DFT results

According to r²SCAN, Y3ScAg2 in P4/mmm has an orbital-resolved DOS at EF for Y 4d (eV⁻¹ per Y atom) of 0.91, an orbital-resolved DOS at EF for Sc 3d (eV⁻¹ per Sc atom) of 0.88 and an orbital-resolved DOS at EF for Ag 4d (eV⁻¹ per Ag atom) of 0.051.
According to r²SCAN, Fe2Pt in P63/mmc, No. 194 has an orbital-resolved DOS at EF for Fe 3d (eV⁻¹ per Fe atom) of 0.50 and an orbital-resolved DOS at EF for Pt 5d (eV⁻¹ per Pt atom) of 0.27.
At the r²SCAN level, BaCa2Si6 in Immm, No. 71 shows an orbital-resolved DOS at EF for Ba 5d (eV⁻¹ per Ba atom) of 0.11, an orbital-resolved DOS at EF for Ca 3d (eV⁻¹ per Ca atom) of 0.13 and an orbital-resolved DOS at EF for Si 3p (eV⁻¹ per Si atom) of 0.13.
At the r²SCAN level, LiPrSn in P63mc shows an orbital-resolved DOS at EF for Pr 5d (eV⁻¹ per Pr atom) of 0.43, an orbital-resolved DOS at EF for Sn 5s (eV⁻¹ per Sn atom) of 0.002 and an orbital-resolved DOS at EF for Sn 5p (eV⁻¹ per Sn atom) of 0.095.
According to r²SCAN, YAu4Sb in F-43m has an orbital-resolved DOS at EF for Y 4d (eV⁻¹ per Y atom) of 0.24, an orbital-resolved DOS at EF for Au 5d (eV⁻¹ per Au atom) of 0.022, an orbital-resolved DOS at EF for Sb 5s (eV⁻¹ per Sb atom) of 0.014 and an orbital-resolved DOS at EF for Sb 5p (eV⁻¹ per Sb atom) of 0.20.
At the r²SCAN level, Sc2Pd3Ga2 in C2/m, No. 12 shows an orbital-resolved DOS at EF for Sc 3d (eV⁻¹ per Sc atom) of 0.80, an orbital-resolved DOS at EF for Pd 4d (eV⁻¹ per Pd atom) of 0.17, an orbital-resolved DOS at EF for Ga 4s (eV⁻¹ per Ga atom) of 0.057 and an orbital-resolved DOS at EF for Ga 4p (eV⁻¹ per Ga atom) of 0.38.
At the r²SCAN level, Zr8C3O2 in C2/m, No. 12 shows an orbital-resolved DOS at EF for Zr 4d (eV⁻¹ per Zr atom) of 0.67, an orbital-resolved DOS at EF for C 2p (eV⁻¹ per C atom) of 0.12 and an orbital-resolved DOS at EF for O 2p (eV⁻¹ per O atom) of 0.062.
At the r2SCAN+rVV10 level, Ra4AsBr4 in C2/m shows an orbital-resolved DOS at EF for Ra 6d (eV⁻¹ per Ra atom) of 0.76, an orbital-resolved DOS at EF for As 4s (eV⁻¹ per As atom) of 0.024, an orbital-resolved DOS at EF for As 4p (eV⁻¹ per As atom) of 0.039 and an orbital-resolved DOS at EF for Br 4p (eV⁻¹ per Br atom) of 0.030.
According to r²SCAN, CaPd7Au4 in P-1, No. 2 has an orbital-resolved DOS at EF for Ca 3d (eV⁻¹ per Ca atom) of 0.062, an orbital-resolved DOS at EF for Pd 4d (eV⁻¹ per Pd atom) of 0.42 and an orbital-resolved DOS at EF for Au 5d (eV⁻¹ per Au atom) of 0.095.
At the r²SCAN level, Pt3Cu2Au in P-3m1, No. 164 shows an orbital-resolved DOS at EF for Pt 5d (eV⁻¹ per Pt atom) of 0.57, an orbital-resolved DOS at EF for Cu 3d (eV⁻¹ per Cu atom) of 0.15 and an orbital-resolved DOS at EF for Au 5d (eV⁻¹ per Au atom) of 0.074.
According to r²SCAN, Fe3PtAs8 in P2/m, No. 10 has an orbital-resolved DOS at EF for Fe 3d (eV⁻¹ per Fe atom) of 0.34, an orbital-resolved DOS at EF for Pt 5d (eV⁻¹ per Pt atom) of 0.10, an orbital-resolved DOS at EF for As 4s (eV⁻¹ per As atom) of 0.010 and an orbital-resolved DOS at EF for As 4p (eV⁻¹ per As atom) of 0.11.
According to r²SCAN, Ba2In4GaAl3 in P-4m2 has an orbital-resolved DOS at EF for Ba 5d (eV⁻¹ per Ba atom) of 0.20, an orbital-resolved DOS at EF for In 5s (eV⁻¹ per In atom) of 0.043, an orbital-resolved DOS at EF for In 5p (eV⁻¹ per In atom) of 0.20, an orbital-resolved DOS at EF for Ga 4s (eV⁻¹ per Ga atom) of 0.090, an orbital-resolved DOS at EF for Ga 4p (eV⁻¹ per Ga atom) of 0.23 and an orbital-resolved DOS at EF for Al 3p (eV⁻¹ per Al atom) of 0.21.
At the r2SCAN+rVV10 level, La8AsP3Te4 in R-3m, No. 166 shows an orbital-resolved DOS at EF for Te 5p (eV⁻¹ per Te atom) of 0.075.
According to r²SCAN, LaNiRhSnAs in P4/nmm, No. 129 has an orbital-resolved DOS at EF for La 5d (eV⁻¹ per La atom) of 0.61, an orbital-resolved DOS at EF for La 4f (eV⁻¹ per La atom) of 0.11, an orbital-resolved DOS at EF for Ni 3d (eV⁻¹ per Ni atom) of 0.65, an orbital-resolved DOS at EF for Rh 4d (eV⁻¹ per Rh atom) of 0.53, an orbital-resolved DOS at EF for Sn 5s (eV⁻¹ per Sn atom) of 0.051 and an orbital-resolved DOS at EF for Sn 5p (eV⁻¹ per Sn atom) of 0.32.
At the r²SCAN level, Sc2Ni4Zn3 in Cmce, No. 64 shows an orbital-resolved DOS at EF for Sc 3d (eV⁻¹ per Sc atom) of 0.70, an orbital-resolved DOS at EF for Ni 3d (eV⁻¹ per Ni atom) of 0.41 and an orbital-resolved DOS at EF for Zn 3d (eV⁻¹ per Zn atom) of 0.015.
According to r²SCAN, Pd3Ag2Al in Cmmm has an orbital-resolved DOS at EF for Pd 4d (eV⁻¹ per Pd atom) of 0.15, an orbital-resolved DOS at EF for Ag 4d (eV⁻¹ per Ag atom) of 0.051 and an orbital-resolved DOS at EF for Al 3p (eV⁻¹ per Al atom) of 0.33.